Computed values

crystal; space group; case; functional; calculated smallest direct gap [eV]
tetragonal NOClF4; I4cm; at 1.5 GPa; vdW-DF2; 2.013